DFT results

β-Si3N4(0001) functionalized with NH2 at 6.0/nm² and NH at 6.0/nm², band of the symmetric N-H stretch of weakly hydrogen-bonded NH2 bonded to Hf and Si (2 modes per cell) at the reacting site after the step N-H* + N-HfCl3* → (N)2HfCl2* + HCl (earlier: HfCl4 binds at N-H and loses Cl as HCl), 1.5 nm² per periodic cell; r²SCAN+rVV10 (remark: such values missed their lab check in r2SCAN+rVV10; the product may have lower forms); harmonic wavenumber (intensity-weighted mean): 3401 cm-1; harmonic wavenumber with D in place of H: 2465 cm-1
Nb2N (P-31m), Ga on Nb's site, rich limits set by the pure elements or spontaneous vacancies, ignoring other compounds; optB86b-vdW on r²SCAN geometries (remark: not checked against measurements); solution energy (Nb-rich, Ga from bulk Ga): 2.28 eV; solution energy (N-rich, Ga from bulk Ga): 0.71 eV
zinc-blende indium(III) phosphide (F-43m, no. 216), Si-vacancy pair (SiIn–VIn), charge -1, spin 1/2, about C1 symmetry, nucleus: P with 3 In at 2.55 to 2.56 Å, with the most spin; PBEsol on HSE06 geometries (remark: the isotropic part lacks core polarization; in a test radical the isotropic part was over 25% off the all-electron value); isotropic ³¹P hyperfine coupling a: 259 MHz; axial ³¹P hyperfine coupling b (A∥ = a + 2b): 179 MHz
F-covered Ge(110) with one adatom bound to each topmost Ge, etch step (*Ge)(*GeF)2GeF + H2O(g) → (*Ge)(*GeF)2Ge(OH) + HF(g) (H2O replacing F), A_cell = 1.36 nm²; rev-vdW-DF2//r²SCAN+rVV10 (remark: r2SCAN+rVV10 missed its lab check on barriers); activation barrier (from the adsorbed state): 0.33 eV; transition-state energy (relative to the separated reactants): -0.22 eV; reverse barrier (from an intermediate): 0.11 eV; overall barrier (largest rise from any state to a later one, desorption included): 0.55 eV
perovskite CaTiO3:Ba,Hf (2 Ba_Ca + 2 Hf_Ti per 8 f.u.), one SQS realization, cell and ions fully relaxed at 0 GPa, Cc, axes apc ≤ bpc ≤ cpc; PBEsol on r²SCAN+rVV10 geometries (remark: not checked against measurements); mean Born effective charge of Ba along a: 2.73 e; mean Born effective charge of Ba along b: 2.73 e; mean Born effective charge of Ba along c: 2.77 e; mean Born effective charge of Ca along a: 2.51 e; mean Born effective charge of Ca along b: 2.51 e; mean Born effective charge of Ca along c: 2.55 e
molybdenum (Mo) (Im-3m), I diffusing interstitially, at 1 bar I2, assuming a dilute solution and no compound formation; r²SCAN + harmonic transition-state theory (remark: not checked against measurements; the small cell strains the interstitial, raising its energy; the small cell strains the saddle, raising its energy); log10 of the permeability in atoms/(m s) (100 °C): -140.0; log10 of the permeability in atoms/(m s) (400 °C): -70.2; log10 of the permeability in atoms/(m s) (800 °C): -37.8
α-cristobalite SiO2(101) with 4.9 single silanols per nm², Cl atom (in Cl3HTa; bonded to Ta; Cl-Ta 2.35 Å; one of 2 alike) of the adsorbed product of the step O-TaCl4* + SiH4 → O-TaHCl3* + SiH3Cl (earlier: TaCl5 binds at O-H and loses Cl as HCl), coverage 0.61 per nm²; HSE06 ΔSCF on r²SCAN+rVV10 geometries (remark: not checked against measurements; the product may have lower forms); core-level Cl 2p3/2 binding-energy shift (relative to Cl bonded to Ta in gaseous TaCl5, a mean over 5 such atoms): -1.07 eV
gaseous Ni(PF3)4, p = 10 Pa, p(N2) = 100 Pa; unimolecular rate theory on ωB97M-V//PBE0-D3(BJ) (remark: this method missed its lab check on main-group rates); log10 of an upper bound on the total one-step unimolecular decomposition rate in s⁻¹ (100 °C): 0.3; log10 of an upper bound on the total one-step unimolecular decomposition rate in s⁻¹ (200 °C): 4.4; temperature at which an upper bound on the total one-step unimolecular decomposition rate reaches 0.01 s⁻¹: 60 °C
amorphous Ga-Zn oxide (Ga:Zn = 1:5), O atom (bonded to 2 Ga and 2 Zn; 2.67 Å from the defect) at an O vacancy holding one H (charge -1; as H on metal; the missing O was bonded to 1 Ga and 3 Zn; nearest metals Ga at 1.6 Å, Zn at 1.7 Å, Zn at 2.1 Å, Zn at 2.2 Å and Zn at 3.0 Å); DFT-r2SCAN (remark: such values missed their lab check; a learned potential made the glass; it may ionize in a larger cell; metals trap two of the electrons, and in HSE06 such forms are almost never as stable as charge +1); quadrupole coupling C_Q of ¹⁷O: 3.59 MHz; field-gradient asymmetry η: 0.79
a Ga dangling bond (backed by two Sb and one O) near the interface of Al2O3 on Ga-terminated GaSb(001), 0.2 Å into the GaSb from interface 1, the upper cation-terminated (001) face of GaSb against Al2O3, total charge 0, reaction: Ga• + HF → Ga-F + H; DFT-HSE06 (remark: one path at one site in one model; the released atom ends up bonded, not free; an end point may not be fully relaxed; the path dips below its start; the reactants have a lower arrangement; not checked against measurements); energy of the initial state relative to the neutral dangling bond alone and HF in the gas: 0.03 eV
wurtzite gallium(III) nitride, Be-vacancy pair (BeGa–VGa), lowest-energy structure taken separately for each charge; DFT-HSE06 (remark: the spin is unsure; not checked against measurements); lowest principal value of the elastic dipole (positive if it expands the crystal) (charge -1, Fermi level at the valence band top): -6.1 eV; middle principal value of the elastic dipole (positive if it expands the crystal) (charge -1, Fermi level at the valence band top): -4.1 eV; highest principal value of the elastic dipole (positive if it expands the crystal) (charge -1, Fermi level at the valence band top): -2.5 eV
bare GeO2 rutile (110), etch step *OH + *OH → *O + H2O(g) (H2O forming from OH and a neighbouring OH; once the site has reacted with 2 HCl), A_cell = 1.07 nm²; r²SCAN+rVV10 (remark: sensitive to the slab's thickness; charges from the smooth valence density); Bader charge of the reacting H atom at the transition state: 0.64 e
clean hexagonal La2O3(0001), B atom (in B2H6; bonded to 3 H, and to O of the surface) of reacted B2H6 (rearranged), adsorbed at a surface density of 0.83 × 10¹⁴ per cm²; PBEsol ΔSCF on r²SCAN+rVV10 geometries (remark: not checked against measurements; other products may be lower; a little less sure, as it converged slowly); core-level B 1s binding-energy shift (relative to B bonded to 4 H and B in gaseous B2H6): -2.34 eV
La/V co-doped tetragonal HfO2 (P42/nmc) with 3.12% La and 3.12% V on the cation sites, fully relaxed, single Hf30LaVO64 SQS; DFT (LDA) (remark: not checked against measurements; the tetragonal cell is distorted, and is tetragonal only on average); mean optical permittivity: 5.24
W(NtBu)2(NMe2)2 adsorbed on fluorinated wurtzite ZnO(10-10), with 11.9 F per nm², undissociated, 0.50 molecules/nm²; r²SCAN+rVV10 (remark: the surface is metastable, as it has a lower form; a bond of the surface opens); deformation energy of the surface: 1.86 eV; deformation energy of the adsorbate: 1.19 eV; interaction energy of the deformed adsorbate and surface: -5.56 eV; nonlocal dispersion term of the adsorption energy: -0.91 eV
vapor-phase conversion of PtCl2(CO)2 to Pt(CH3N(CH3)NH)Cl(CO)2 by protonolysis with (CH3)2NNH2 (byproduct HCl); PBE0-D3(BJ)//ωB97X-D3(BJ) (remark: the same calculation in ωB97M-V missed its lab check on transition metals' reaction enthalpies); reaction enthalpy at 298 K: 48.4 kJ/mol
net deposition reaction 5 Ti(N(CH3)2)4(gas) + 9 SiH2Cl2(gas) = Ti5Si3(solid) + 6 SiHCl3(gas) + 20 CH3NCH2(gas) + 16 H2(gas); ωB97M-V with measured sublimation enthalpies and rev-vdW-DF2's formation energy of the solid (remark: this method missed its lab check); reaction enthalpy at 298 K: 19.76 eV
diffusion of the Ni vacancy along the coincidence interface of Pnma NiSi(010) with Ta-terminated WC-type TaN(0001), matched at 5:19 surface cells, rotated by 7.4°, TaN strained by 3.5% and -3%; RPBE (remark: the same calculation in r2SCAN missed its lab check; an idealized interface); segregation energy from the same defect in bulk NiSi (negative if bound): -0.95 eV
GaF3(01-12) with an extra GaF3 formula unit, ligand transfer F* + Si(CH3)4 → CH3* + SiF(CH3)3, which hands CH3 to the added Ga atom (originally bonded to 6 F), 2.01 nm² slab cell; r²SCAN+rVV10 (remark: this method missed its lab check on barriers; a higher saddle may lie on the way; a surface atom is also pulled from its site; the barrier may be largely the molecule's release from another site; the product has a lower form; the saddle covers only part of the step; the saddle may be that of another motion); overall barrier (largest rise from any state to a later one, desorption included): 1.43 eV
N vacancy with added F near the HfO2/GaN(0001) interface, d = 1.5 Å into GaN, interface 1: Ga-polar GaN(0001)/HfO2; DFT-HSE06 (remark: one site in one model; a metastable level; includes a wider rearrangement of the stack; its depth differs with its charge; this method missed its lab check); transition level above valence band of GaN (+1/0): 2.25 eV
amorphous In-Ga-Zn oxide (In:Ga:Zn = 2:1:2), O atom (bonded to 2 In and 2 Zn; 3.15 Å from the defect) at an O vacancy with one H 2.3 Å away (charge -1; as H on metal; the missing O was bonded to 2 In and 1 Zn; the metals nearest to the vacant site are In at 1.6 Å, In at 1.8 Å, Zn at 2.3 Å, Zn at 2.8 Å and Zn at 3.3 Å); HSE06 on r²SCAN geometries (remark: such values missed their lab check; a learned potential made the glass; metals trap two of the electrons, and in HSE06 such forms are almost never as stable as charge +1); quadrupole coupling C_Q of ¹⁷O: 4.39 MHz
zirconium monocarbide (Fm-3m, no. 225), Ni diffusing by the vacancy mechanism, occupying the Zr lattice site, associated with a missing Zr atom; DFT-r2SCAN; Bader charge of Ni (in the lowest state): 0.35 e; magnetic moment of Ni (in the lowest state): 0 μB; relaxation volume (in the lowest state): 3.0 Å³; shortest Ni-C distance (in the lowest state): 1.78 Å
reaction Ir(CH2CHCHCH2)(Cp)* → Ir(cyclo[CCHCHCHCH])(CH2CHCHCH2)* + H* on Ir(111); harmonic transition-state theory on rev-vdW-DF2 (remark: this method missed its lab check on barriers; an adsorbate's ring lies on the surface, and has nearly left its metal); log10 of the backward rate constant in s⁻¹ (300 °C, per site at unit coverages): -16.6
single Zr adatom at an A step (with a square microfacet) of Re(0001); transition-state theory on RPBE with r²SCAN+rVV10's prefactor (remark: the same calculation in r2SCAN+rVV10 missed its lab check on barriers; only a scale, as the barrier is under 3 kT); rate per path of hopping along the step's foot (400 °C): 1.2e+11 s⁻¹